Within rigid-ion Morse (force field), gadolinium pyrosilicate (Gd<sub>2</sub>Si<sub>2</sub>O<sub>7</sub>) [C2/m] (+0.75% biaxial strain parallel to (100)) is found to have a strain energy per atom of 0.936 meV atom⁻¹ and an average in-plane stress (tensile positive) of 1.452 GPa.